crystal & symmetry & system & method & remark & result \\
\hline
L10 NiFe & P4/mmm & Nb substituting for Ni, 1 in 16 & BEEF-vdW & doubtful & net magnetic moment of the simulation cell (spin only) 49.62 μB \\
ZnTe & F-43m, cubic & vanadium replacing Zn, 25% V doping & DFT (PBEsol) & - & net magnetic moment of the simulation cell (spin only) 3 μB; maximum local spin moment 2.490 μB \\
H6AlO4I & C2/c, monoclinic & Hg replacing Al (HgAl), 1 in every 4 substituted & PBEsol+D3(BJ) & - & net magnetic moment of the simulation cell (spin only) 0.999 μB; maximum local spin moment 0.211 μB \\
ordered RbCuS0.5Te0.5 & Amm2, orthorhombic & N replacing S (NS), 1 in every 6 substituted & DFT (r2SCAN) & - & net magnetic moment of the simulation cell (spin only) 1 μB; maximum local spin moment 0.497 μB \\
CdRhF6 & R-3, rhombohedral & neutral Rh vacancy (VRh), supercell size: 32 atoms & DFT (LDA) & - & net magnetic moment of the simulation cell (spin only) 7 μB; maximum local spin moment 0.922 μB \\
Mo4Cr2S4AsSe7 & Pm, monoclinic & two solute atoms near each other & rVV10 & doubtful & net magnetic moment of the simulation cell (spin only) 0.180 μB; maximum local spin moment 1.381 μB \\
La2Pd2O5 & P42/m, tetragonal & In replacing Pd (InPd), 1 in every 8 substituted & Hartree-Fock & - & net magnetic moment of the simulation cell (spin only) 1 μB; maximum local spin moment 0.928 μB \\
rhombohedral BaBiO3 & R-3 & Ir substituting for Bi (site 2 of 2), 1 in 8 & r2SCAN+D3(BJ) & - & net magnetic moment of the simulation cell (spin only) 2 μB; maximum local spin moment 1.028 μB \\